r²SCAN+rVV10 run on RbK₃S₂ (#224) finished: D_calc = 2.14 g/cm³, energy above the lowest-energy combination of other phases = 20 meV per atom, atomization energy per atom = 2.87 eV per atom